Simulation summary

| Crystal | Symmetry | System | Functional | Remark | Result |
|---|---|---|---|---|---|
| densified vitreous SiO2 | - | one H2O molecule | transition-state theory on r²SCAN+rVV10 | not checked against measurements; the glass is a bond-switching model; uncertain by an order of magnitude or more; a real film may be far more permeable; in some cells a lower path may be missing | lg P at 200 °C (permeability P in mol/(m·s·Pa), dilute permeant, median over 5 cells) -23.4; lg P at 400 °C (permeability P in mol/(m·s·Pa), dilute permeant, median over 5 cells) -21.0; lg P at 900 °C (permeability P in mol/(m·s·Pa), dilute permeant, median over 5 cells) -18.4 |
| amorphous In-Ga-Zn oxide (In:Ga:Zn = 1:4:1) | - | Zn atom (with a share of the trapped electrons; neighbours O at 1.94, 1.97 and 2.19 Å; nearest metal Ga at 2.37 Å; 2.88 Å from the defect) at interstitial H (charge -1; as a hydroxyl; nearest metals Ga at 2.4 Å, Ga at 2.4 Å, Ga at 2.4 Å, Ga at 2.5 Å and Ga at 2.8 Å) | LAK ΔSCF on r²SCAN geometries | not checked against measurements; a learned potential made the glass; it may ionize in a larger cell; metals trap two of the electrons, and in HSE06 such forms are almost never as stable as charge +1; without the cell's charged background, about 0.2 eV higher per unit of positive charge | zinc 2p core-level binding energy minus its mean value in the film without defects -0.54 eV |
| extra H atom at an interstitial site in a stack of amorphous HfO2 between TiN(001) electrodes | - | 3.2 Å inside the electrode from interface 1, 8.6×10¹³ per cm² | DFT (PBEsol) | one site in one model | net Bader charge of the H atom -0.34 e |
| β-Si3N4(0001) with 6.0 NH2/nm² and 6.0 NH/nm² | - | band of the antisymmetric N-H stretch of weakly hydrogen-bonded NH2 bonded to Hf and Si (one mode per cell) at the reacting site before the step N-HfCl3* + NH3 → N-HfCl2(NH2)* + HCl (earlier: HfCl4 binds at N-H and loses Cl as HCl), 1.5 nm² cell | DFT (PBEsol) | not checked against measurements; rough, from few k-points | total in-plane IR intensity per cell (both components added) 140 km/mol |
| reaction Mo(CO)2(NO)(g) + e⁻ → Mo(CO)2⁺(g) + NO⁻(g) + e⁻ | - | - | ωB97M-V//ωB97X-D3(BJ) | not checked against measurements; unsure, as CCSD(T) disagrees | thermodynamic energy threshold E_thr at 0 K 8.96 eV |
| (110) face of bare tungsten | - | ordered monolayer of the phosphonic acid C8H19O3P (R-PO(OH)2 → RPO3H* + ½ H2, R = octyl), 4.04 molecules per nm², 2 per cell | r²SCAN+rVV10 on rev-vdW-DF2 geometries | not checked against measurements | SAM formation energy per molecule vs the unfunctionalized surface and gas-phase precursor (negative if exothermic) -3.52 eV; work function of the bare surface 5.02 eV |
| the gas-phase dissociation HfClBr → HfBr + Cl | - | - | r²SCAN-D4//ωB97X-D3(BJ) | not checked against measurements | BDE at 0 K 5.44 eV |
| amorphous InGaZnO4 (a-InGaZnO4) | - | O atom (bonded to 2 In and 2 Ga at 1.92 to 2.16 Å), defect-free, quenched sample 5 | DFT (r2SCAN) | such values missed their lab check; a learned potential made the glass | ¹⁷O quadrupole coupling C_Q (eQV_zz/h) 2.50 MHz; electric-field-gradient (EFG) asymmetry η 0.29 |
| H interstitial near the amorphous Al2O3/amorphous InGaZnO4 interface | - | 1.7 Å into the amorphous InGaZnO4 from interface 1, bonded to 1 O at charge +1, bonded to 2 In at charge -1 | hybrid DFT (HSE06) | one site in one model; its depth differs with its charge | net spin moment of the cell at charge -1 0.00 μ_B; H–In bond length, the shortest bond of the H atom, in charge state -1 1.849 Å; intrinsic atomic orbital (IAO) partial charge of H in charge state -1 -0.21 e |
| ordered Hf0.5Zr0.5O2 | #7 | defect pair of carbon substituting for oxygen and fluorine substituting for oxygen, polar orthorhombic phase, Hf and Zr in alternate (001) planes, charge -1, on the O site with 2 Hf at 2.12 to 2.24 Å and 2 Zr at 2.15 to 2.26 Å and the O site with 2 Zr at 2.03 to 2.16 Å and 1 Hf at 2.13 Å, atom: Hf with 5 O at 2.08 to 2.20 Å, 1 C at 2.15 Å and 1 F at 2.27 Å, 2.1 Å from the defect | r²SCAN ΔSCF | such values missed their lab check, which had only other elements; the frozen core may make Hf's shifts 10 to 20% too large | E_B(Hf 4f) − E_B(Hf 4f, perfect crystal) -0.83 eV; initial-state component of the hafnium 4f XPS chemical shift, referenced to the defect-free host -0.56 eV; core-hole screening component of the hafnium 4f XPS chemical shift vs. the defect-free crystal -0.27 eV |
| krypton–technetium neutral-atom pair in isolation | - | lowest electronic state found, relative to the separate atoms | scalar-relativistic PBE0 | not checked against measurements | pair interaction energy at an interatomic distance of 0.7 Å 751.3 eV; pair interaction energy at an interatomic distance of 0.8 Å 470.9 eV; pair interaction energy at an interatomic distance of 0.9 Å 300.7 eV; pair interaction energy at an interatomic distance of 1 Å 192.7 eV; pair interaction energy at an interatomic distance of 1.1 Å 124.1 eV; pair interaction energy at an interatomic distance of 1.2 Å 81.28 eV |
| gaseous Ni(acac)2 | - | name: bis(acetylacetonato)nickel | ωB97M-V//ωB97X-D3(BJ) | a ground state's spin is unsure; spin-contaminated | Ni 3d component of the MO emptied upon vertical ionization 81 %; O 2p component of the MO emptied upon vertical ionization 10 %; C 2p component of the MO emptied upon vertical ionization 5 %; root-mean-square (RMS) radius of the orbital from which the electron is removed in vertical ionization 1.2 Å |